a-SiC:H with 42 at.% H (modeled as Si40C44H60), reaction Si-CH3 + HBr → Si-Br + CH4 of one molecule with one Si-CH3 bond, at one 1.89 Å bond picked for a low product, with the attacked Si bonded to 4 C, and the leaving C to 3 H and 1 Si at angles of 104°, 109° and 122° to the bond | PBE0-D3(BJ) on r²SCAN+rVV10 geometries (remark: the glass is a bond-switching model; the highest of 2 saddles; a higher saddle may lie on the way) | computed transition-state band gap at Γ 4.35 eV
La2Si2O7 (amorphous), reaction La-O + HBr → La-Br + H-O of one molecule with one La-O bond, at one 2.64 Å bond picked as typical, with the attacked La bonded to 8 O, and the leaving O to 1 Si and 3 La at angles of 94°, 98° and 113° to the bond | PBE0-D3(BJ) on r²SCAN+rVV10 geometries (remark: a learned potential made the glass; the molecule falls apart with no barrier; the attacked bond doesn't fully break) | computed zone-centre energy gap of the cell at the product geometry 6.80 eV
Si52N56H16 model of Si-rich a-SiN:H with 13% hydrogen content, reaction Si-H + HCl → Si-Cl + H2 of one molecule with one Si-H bond, at one 1.48 Å bond picked as typical, with the attacked Si bonded to 1 H and 3 N, and the leaving H to 1 Si | PBE0-D3(BJ) on r²SCAN+rVV10 geometries (remark: the glass is a bond-switching model) | computed Eg(Γ) before the molecule arrives 3.99 eV | computed band gap Eg of the simulation cell (Γ point, pre-reactive complex) 3.97 eV | computed transition-state band gap at Γ 3.93 eV | computed zone-centre energy gap of the cell at the product geometry 3.99 eV
Zn2SiO4 (amorphous), reaction Si-O + H2 → Si-H + H-O of one molecule with one Si-O bond, at one 1.68 Å bond picked as typical, with the attacked Si bonded to 4 O, and the leaving O to 1 Si and 3 Zn at angles of 87°, 108° and 108° to the bond | PBE0-D3(BJ) on r²SCAN+rVV10 geometries (remark: a learned potential made the glass; reducing the cations instead may be far more favourable) | computed zone-centre energy gap of the cell at the product geometry 4.83 eV
La2Hf2O7 (amorphous), reaction La-O + HF → La-F + H-O of one molecule with one La-O bond, at one 2.43 Å bond picked for a low transition state, with the attacked La bonded to 5 O, and the leaving O to 1 Hf and 2 La at angles of 118° and 129° to the bond | r²SCAN+rVV10 (remark: a learned potential made the glass) | computed Eg(Γ) before the molecule arrives 4.23 eV
Al2SiO5 (amorphous), reaction Si-O + H2 → Si-H + H-O of one molecule with one Si-O bond, at one 1.61 Å bond picked for a low product, with the attacked Si bonded to 4 O, and the leaving O to 1 Si and 1 Al at an angle of 113° to the bond | PBE0-D3(BJ) on r²SCAN+rVV10 geometries (remark: a learned potential made the glass) | computed Eg(Γ) before the molecule arrives 6.62 eV | computed band gap Eg of the simulation cell (Γ point, pre-reactive complex) 6.76 eV | computed zone-centre energy gap of the cell at the product geometry 6.80 eV
GeSe2 (amorphous), reaction Ge-Se + H2 → Ge-H + H-Se of one molecule with one Ge-Se bond, at one 2.56 Å bond picked for a low transition state, with the attacked Ge bonded to 2 Se, and the leaving Se to 2 Ge at an angle of 111° to the bond | PBE0-D3(BJ) on r²SCAN+rVV10 geometries (remark: a learned potential made the glass) | computed Eg(Γ) before the molecule arrives 2.59 eV | computed band gap Eg of the simulation cell (Γ point, pre-reactive complex) 2.58 eV | computed zone-centre energy gap of the cell at the product geometry 2.55 eV
amorphous In2O3, reaction In-O + NH3 → In-NH2 + H-O of one molecule with one In-O bond, at one 2.15 Å bond picked for a low product, with the attacked In bonded to 6 O, and the leaving O to 4 In at angles of 95°, 103° and 124° to the bond | PBE0-D3(BJ) on r²SCAN+rVV10 geometries (remark: a learned potential made the glass; leaves out any barrier to the bond's final parting) | computed transition-state band gap at Γ 2.69 eV
SiO2 (amorphous, ordinary density, from bond switching), reaction Si-O + HBr → Si-Br + H-O of one molecule with one Si-O bond, at one 1.6 Å bond picked as typical, with the attacked Si bonded to 4 O, and the leaving O to 2 Si at an angle of 147° to the bond | r²SCAN+rVV10 (remark: the glass is a bond-switching model; the highest of 3 saddles; the attacked bond doesn't fully break; a higher saddle may lie on the way) | computed transition-state band gap at Γ 3.46 eV
WO3 (amorphous), reaction W-O + HCl → W-Cl + H-O of one molecule with one W-O bond, at one 1.7 Å bond picked for a low transition state, with the attacked W bonded to 5 O, and the leaving O to 1 W | PBE0-D3(BJ) on r²SCAN+rVV10 geometries (remark: a learned potential made the glass; its cells are open ones, with large voids; the attacked bond doesn't fully break) | computed transition-state band gap at Γ 4.33 eV | computed zone-centre energy gap of the cell at the product geometry 4.26 eV
Nb2O5 (amorphous), reaction Nb-O + H2 → Nb-H + H-O of one molecule with one Nb-O bond, at one 2 Å bond picked as typical, with the attacked Nb bonded to 6 O, and the leaving O to 2 Nb at an angle of 163° to the bond | r²SCAN+rVV10 (remark: a learned potential made the glass) | computed Eg(Γ) before the molecule arrives 3.30 eV | computed band gap Eg of the simulation cell (Γ point, pre-reactive complex) 3.32 eV
La2O3 (amorphous), reaction La-O + H2 → La-H + H-O of one molecule with one La-O bond, at one 2.31 Å bond picked as typical, with the attacked La bonded to 5 O, and the leaving O to 4 La at angles of 98°, 103° and 124° to the bond | PBE0-D3(BJ) on r²SCAN+rVV10 geometries (remark: a learned potential made the glass; the attacked bond doesn't fully break) | computed transition-state band gap at Γ 5.71 eV | computed zone-centre energy gap of the cell at the product geometry 5.60 eV
GeSe (amorphous), reaction Ge-Se + HCl → Ge-Cl + H-Se of one molecule with one Ge-Se bond, at one 2.43 Å bond picked as typical, with the attacked Ge bonded to 2 Se and 1 Ge, and the leaving Se to 2 Ge at an angle of 104° to the bond | PBE0-D3(BJ) on r²SCAN+rVV10 geometries (remark: a learned potential made the glass) | computed Eg(Γ) before the molecule arrives 1.99 eV | computed band gap Eg of the simulation cell (Γ point, pre-reactive complex) 1.93 eV
Ta3N5 (amorphous), reaction Ta-N + H2 → Ta-H + H-N of one molecule with one Ta-N bond, at one 2.2 Å bond picked for a low transition state and for a low product, with the attacked Ta bonded to 6 N, and the leaving N to 3 Ta at angles of 94° and 172° to the bond | PBE0-D3(BJ) on r²SCAN+rVV10 geometries (remark: a learned potential made the glass; the attacked bond doesn't fully break) | computed transition-state band gap at Γ 2.95 eV | computed zone-centre energy gap of the cell at the product geometry 3.03 eV
amorphous Al3O3N, reaction Al-O + NH3 → Al-NH2 + H-O of one molecule with one Al-O bond, at one 1.77 Å bond picked as typical, with the attacked Al bonded to 3 O and 1 N, and the leaving O to 3 Al at angles of 112° and 114° to the bond | PBE0-D3(BJ) on r²SCAN+rVV10 geometries (remark: a learned potential made the glass; the attacked bond doesn't fully break; a higher saddle may lie on the way) | computed transition-state band gap at Γ 5.45 eV
amorphous ZnSnO3, reaction Sn-O + NH3 → Sn-NH2 + H-O of one molecule with one Sn-O bond, at one 2.06 Å bond picked as typical, with the attacked Sn bonded to 6 O, and the leaving O to 2 Zn and 2 Sn at angles of 91°, 98° and 104° to the bond | r²SCAN+rVV10 (remark: a learned potential made the glass) | computed Eg(Γ) before the molecule arrives 1.22 eV | computed band gap Eg of the simulation cell (Γ point, pre-reactive complex) 1.26 eV
amorphous SiOCN network in which 11% of the atoms are hydrogen (simulation cell Si40O40N18C10H14), reaction Si-N + HBr → Si-Br + H-N of one molecule with one Si-N bond, at one 1.69 Å bond picked for a low transition state, with the attacked Si bonded to 2 O and 2 N, and the leaving N to 1 H and 2 Si at angles of 117° and 135° to the bond | PBE0-D3(BJ) on r²SCAN+rVV10 geometries (remark: the glass is a bond-switching model; the highest of 2 saddles; the attacked bond doesn't fully break) | computed transition-state band gap at Γ 5.74 eV
LaAlO3 (amorphous), reaction Al-O + H2 → Al-H + H-O of one molecule with one Al-O bond, at one 1.71 Å bond picked for a low product, with the attacked Al bonded to 4 O, and the leaving O to 1 Al and 2 La at angles of 128° and 130° to the bond | PBE0-D3(BJ) on r²SCAN+rVV10 geometries (remark: a learned potential made the glass; the molecule splits at another bond first; the attacked bond doesn't fully break) | computed zone-centre energy gap of the cell at the product geometry 5.99 eV
Ta2O5 (amorphous), reaction Ta-O + HCl → Ta-Cl + H-O of one molecule with one Ta-O bond, at one 1.89 Å bond picked for a low transition state, with the attacked Ta bonded to 5 O, and the leaving O to 2 Ta at an angle of 160° to the bond | PBE0-D3(BJ) on r²SCAN+rVV10 geometries (remark: a learned potential made the glass) | computed Eg(Γ) before the molecule arrives 5.48 eV | computed band gap Eg of the simulation cell (Γ point, pre-reactive complex) 5.45 eV
HfSiO4 (amorphous), reaction Hf-O + H2S → Hf-SH + H-O of one molecule with one Hf-O bond, at one 2.07 Å bond picked as typical, with the attacked Hf bonded to 6 O, and the leaving O to 1 Si and 2 Hf at angles of 100° and 141° to the bond | PBE0-D3(BJ) on r²SCAN+rVV10 geometries (remark: a learned potential made the glass; the attacked bond doesn't fully break) | computed transition-state band gap at Γ 5.06 eV | computed zone-centre energy gap of the cell at the product geometry 6.08 eV
InGaZnO4 (amorphous), reaction In-O + HCl → In-Cl + H-O of one molecule with one In-O bond, at one 2.09 Å bond picked as typical, with the attacked In bonded to 5 O, and the leaving O to 1 Ga, 1 Zn and 1 In at angles of 102° and 137° to the bond | PBE0-D3(BJ) on r²SCAN+rVV10 geometries (remark: a learned potential made the glass) | computed Eg(Γ) before the molecule arrives 3.42 eV
amorphous SnO2, reaction Sn-O + CH3OH → Sn-OCH3 + H-O of one molecule with one Sn-O bond, at one 2.11 Å bond picked as typical, with the attacked Sn bonded to 6 O, and the leaving O to 3 Sn at angles of 104° and 104° to the bond | PBE0-D3(BJ) on r²SCAN+rVV10 geometries (remark: a learned potential made the glass) | computed Eg(Γ) before the molecule arrives 3.02 eV